First-principles data

Task: estimate the SevenNet-0 (machine-learned potential) result for Ga<sub>4</sub>BAs<sub>4</sub>Sb (space group R3m, no. 160).
Answer: Hill shear modulus 22.55 GPa, Young's modulus (Voigt–Reuss–Hill average) 59.99 GPa, elastic stiffness c11 88.17 GPa, elastic stiffness c12 43.20 GPa, elastic stiffness c13 38.55 GPa and elastic stiffness c33 115.2 GPa

Task: estimate the rev-vdW-DF2 result for Ba4P2IBr (space group P2/m).
Answer: calculated energy gap 1.19 eV

Q: What does LDA give for AlN?
A: The calculated minimum vertical band gap is 4.408 eV.
In the lab, it shows a band gap of 6.2 eV (wurtzite, 298 K).

Q: What does HSE06+D3(BJ) give for AgHSe (space group Aem2, no. 39) (+1% biaxial strain in the (100) plane) (remark: doubtful: it relaxed to a cell whose proportions differ from the given one's by over 8%)?
A: The calculated minimum vertical band gap is 2.563 eV, the energy relative to the unstrained structure is 0.202 meV atom⁻¹ and the mean in-plane stress σ<sub>∥</sub> (positive = tensile) is 0.160 GPa.

Task: estimate the MS2 result for BaSrHf2O6 (space group #44) (remark: doubtful).
Answer: direction-averaged hole mass m<sub>h</sub> (harmonic mean) 2.252 m_0

Task: estimate the HSE06 result for GaAlN<sub>2</sub> (space group P3m1, no. 156).
Answer: calculated energy gap 4.22 eV

Task: estimate the BEEF-vdW result for Y<sub>2</sub>ZrC<sub>2</sub>N (space group C2/m, no. 12).
Answer: N(E) within ~0.4 eV of E<sub>F</sub> 0.425 states/eV per atom and ΔE<sub>mix</sub> vs. P-3m1 Y<sub>2</sub>ZrN<sub>3</sub> and P-3m1 Y<sub>2</sub>ZrC<sub>3</sub> -2.242 meV atom⁻¹

Q: What does PBEsol give for TiNiSi4 (space group R-3m)?
A: The cell volume per atom is 14.4 A^3/atom.